Computed values

Formula & Symmetry & System & Method & Remark & Specific surface energy [J/m2] \\
\hline
(10-1)-oriented Ti(NH$_{3}$)$_{2}$(CH$_{4}$)F$_{4}$·H$_{2}$O surface & P1 & - & r²SCAN+rVV10 & - & 0.15 \\
(20-21)-oriented Ti$_{3}$ZnN$_{2}$ surface & P6$_{3}$/mmc & - & r²SCAN & - & 1.85 \\
(10-10)-oriented Nb$_{3}$Mn$_{2}$CaO$_{9}$ surface & P3c1 & - & r²SCAN & - & 1.07 \\
(110)-oriented HfRb$_{2}$O$_{3}$ surface & Cmcm & - & r²SCAN & - & 0.39 \\
(001)-oriented TcMo$_{2}$ surface & P4$_{2}$/mmc & - & r²SCAN+rVV10 & - & 3.44 \\
(100)-oriented BeSiS$_{3}$ surface & P4$_{2}$/mcm & - & r²SCAN & may be polar & 0.86 \\
(10-17)-oriented AgTe$_{3}$ surface & R-3m & - & r²SCAN & - & 0.10 \\
K3TeSe2Cl & Amm2 & (111) surface & r²SCAN+rVV10 & - & 0.29 \\
(010)-oriented ScV$_{2}$MoC$_{3}$H surface & C2/m & - & r²SCAN & - & 1.83 \\
(10-10)-oriented AlV$_{3}$Zr$_{2}$ surface & P6$_{3}$/mmc & - & r²SCAN & - & 1.89 \\
(11-26)-oriented AlCdGe$_{3}$Si$_{3}$AsS surface & R3m & - & r²SCAN & - & 1.05 \\
(101)-oriented BiYTe surface & P4/nmm & - & r²SCAN+rVV10 & - & 0.69 \\